{"formula": "Fr2Pd3Te4", "sg": "Fmmm, orthorhombic", "xc": "PET-MAD-S 1.6 (machine-learned potential)", "heat of formation [eV/atom]": -0.71}
{"formula": "WMo", "sg": "Cmme, orthorhombic", "xc": "r²SCAN", "heat of formation [eV/atom]": 0.00}
{"formula": "Ni3PtAg5", "sg": "Imm2, orthorhombic", "xc": "HSE06", "remark": "doubtful: it includes the strain energy of another functional's geometry", "heat of formation [eV/atom]": 0.02}
{"formula": "Hf4SSe6Te", "sg": "Cm, monoclinic", "case": "2D slab, 1L nanosheet", "xc": "rVV10", "heat of formation [eV/atom]": -1.16}
{"formula": "InGaTe2", "sg": "P-3m1, trigonal", "xc": "rVV10", "heat of formation [eV/atom]": -0.29}
{"formula": "ScHfIrPd", "sg": "F-43m, cubic", "xc": "r²SCAN", "heat of formation [eV/atom]": -0.96}
{"formula": "SrMgGa4", "sg": "P6/mmm, hexagonal", "xc": "PBEsol", "heat of formation [eV/atom]": -0.34}
{"formula": "BaSr4Au2O8", "sg": "I4/mmm, tetragonal", "xc": "SevenNet-l3i5+D3(BJ) (machine-learned potential)", "heat of formation [eV/atom]": -2.06}